DFT results

| Crystal | Symmetry | Case | Theory | Remark | Result |
|---|---|---|---|---|---|
| C2H8N4O3 | P21/c | at 2 GPa | rVV10 | - | frequency of the lowest Γ-point optical mode (negative values denote imaginary frequencies) 63.09 1/cm |
| tetragonal Mg$_3$AgFe$_2$ | P4/mmm | - | HSE06 | doubtful | frequency of the lowest Γ-point optical mode (negative values denote imaginary frequencies) -125.2 1/cm |
| Ca2ZnO3 | P-3m1 | - | PBEsol+D3(BJ) | - | frequency of the lowest Γ-point optical mode (negative values denote imaginary frequencies) 120.4 1/cm |
| monoclinic Au$_5$Mn | C2/m | - | PET-OMat-S (machine-learned potential) | - | frequency of the lowest Γ-point optical mode (negative values denote imaginary frequencies) 50.73 1/cm |
| orthorhombic AgY | Cmcm | - | PBEsol | - | frequency of the lowest Γ-point optical mode (negative values denote imaginary frequencies) 90.14 1/cm |
| orthorhombic Pb$_2$CaTe$_2$Se | Immm | - | PET-OMat-S (machine-learned potential) | - | frequency of the lowest Γ-point optical mode (negative values denote imaginary frequencies) 37.88 1/cm |
| monoclinic Pb$_2$Ge$_3$HgTe$_6$ | C2/m | - | PET-OMAD-S (machine-learned potential) | - | frequency of the lowest Γ-point optical mode (negative values denote imaginary frequencies) 15.30 1/cm |
| monoclinic CaAg$_2$Cl$_4$ | C2/m | - | PBEsol | - | frequency of the lowest Γ-point optical mode (negative values denote imaginary frequencies) 31.77 1/cm; orientationally averaged electronic relative permittivity ε$_r$,∞ 3.632; n$_{avg}$ (long-wavelength limit, mean over directions) 1.906 |
| monoclinic AgGe$_2$As$_3$ | Cc | - | PET-OMat-S (machine-learned potential) | - | frequency of the lowest Γ-point optical mode (negative values denote imaginary frequencies) 32.24 1/cm |
| orthorhombic ZnIn$_5$ | Pmma | - | MACE-MPA-0 (machine-learned potential) | - | frequency of the lowest Γ-point optical mode (negative values denote imaginary frequencies) 13.44 1/cm |
| cubic SnAlNi | F$\bar{4}$3m | - | PBEsol | - | frequency of the lowest Γ-point optical mode (negative values denote imaginary frequencies) 206.6 1/cm |
| monoclinic C$_2$H$_6$Hg$_2$O$_6$S$_2$ | C2/c | - | rVV10 | - | frequency of the lowest Γ-point optical mode (negative values denote imaginary frequencies) 28.95 1/cm |
| tetragonal Ni$_4$LaCaGe$_4$ | P4/mmm | - | MACE-MPA-0 (machine-learned potential) | - | frequency of the lowest Γ-point optical mode (negative values denote imaginary frequencies) 44.09 1/cm |
| hexagonal NbAlCN | P$\bar{6}$m2 | - | PET-MAD-S 1.6 (machine-learned potential) | - | frequency of the lowest Γ-point optical mode (negative values denote imaginary frequencies) 113.2 1/cm |
| CuAl3P2Te2 | P-4m2 | - | PBEsol | - | frequency of the lowest Γ-point optical mode (negative values denote imaginary frequencies) 52.67 1/cm |
| orthorhombic Co$_6$FeMn | Cmmm | - | MEAM (force field) | - | frequency of the lowest Γ-point optical mode (negative values denote imaginary frequencies) 114.0 1/cm |